With r2SCAN+rVV10, we obtain for anatase TiO2 with 2 Ta for Ti and 2 N for O in 8 formula units (lowest arrangement found, stress-free, space group P2221) (remark: not checked against measurements) a mean bond length of Ti of 1.956 Å, a shortest bond of Ti of 1.912 Å, an effective coordination number of Ti of 5.9, a largest displacement of Ti from its ideal site of 0.12 Å, a mean bond length of Ta of 1.996 Å and a shortest bond of Ta of 1.943 Å.
With r2SCAN+rVV10, we obtain for rutile TiO2 ((110) film strained 25% of the way to the lattice of MoO2, space group Imma) (remark: not checked against measurements) a mean bond length of Ti of 1.949 Å, a shortest bond of Ti of 1.887 Å, an effective coordination number of Ti of 5.9, a largest displacement of Ti from its ideal site of 0.09 Å and a largest displacement of O from its ideal site of 0.01 Å.